We ran ωB97M-V//r2SCAN+rVV10 on the reaction O-H* + Ru(EtCp)(NC4H4) → O-Ru(EtCp)* + pyrrole (Ru(EtCp)(NC4H4) = (ethylcyclopentadienyl)(pyrrolyl)ruthenium) on methyl-terminated amorphous SiO₂ with residual OH (2.8 Si-CH₃ and 1.4 OH per nm²), a model of SiOCH (1.45 nm² cell) (remark: r2SCAN+rVV10 missed its lab check on barriers; one patch of a glass that a learned potential made; the slab may have a lower form) and found that its activation barrier relative to the adsorbed state is 1.35 eV and its energy of the transition state with respect to the separated reactants is 0.27 eV.